[RPBE//r2SCAN+rVV10] α-quartz SiO2(0001) with 9.7 geminal silanols per nm², etch step (*O)2Si(OH)2 + SF4(g) → (*O)2SiF(OH) + SF3(OH)(g) (SF4 replacing OH), 1.44 nm² cell (remark: not checked against measurements): energy of adsorption before the reaction step (negative if bound) = 0.13 eV, E_rxn, isolated reactants to isolated products = -0.41 eV, reaction energy ΔE = E(separated products) − E(separated reactants), best site found = -0.46 eV, reaction energy from the separated reactants to the adsorbed products, before desorption = 0.11 eV, desorption energy of the gaseous reaction product = -0.52 eV
[HSE06-D3(BJ)//r2SCAN+rVV10] otherwise H-covered Si(001)-(2×1) with SB steps (rebonded), reaction AsH2C(CH3)3(g) → AsHC(CH3)3* + H* (dissociative adsorption) at two neighbouring rebonded atoms at a step's foot (bare Si and bare Si), cell cross-section 4.73 nm² parallel to the surface (remark: not checked against measurements): energy of adsorption before reaction, with negative values for bound states = -1.55 eV, E(product) − E(separated reactants) = -3.12 eV
[HSE06-D3(BJ)//r2SCAN+rVV10 with a CCSD(T) cluster correction] Si(110) surface with all other surface sites capped by H, reaction Ge2H6(g) → GeH3* + GeH3* (dissociative adsorption; GeH3 goes to the Si atom and GeH3 to the Ge atom) at two bonded surface atoms (bare Si and bare Ge), cell cross-section 1.25 nm² parallel to the surface (remark: not checked against measurements): energy of adsorption before reaction, with negative values for bound states = -0.53 eV
[RPBE//r2SCAN+rVV10] β-Si3N4(0001) (NH2: 6.0/nm², NH: 6.0/nm²), reaction N-SiH2(NEt2)* + NH2 → N-SiH(NEt2)* + NH3 (hydrogen abstraction by a radical; following N-H* + SiH2(NEt2)2 → N-SiH2(NEt2)* + HNEt2; the grafted Si is bonded to one NH of the surface), calculated in a cell of 1.50 square nanometers (remark: not checked against measurements; no other adsorption site was searched): energy change on reactant adsorption (adsorbed minus separated) = -0.07 eV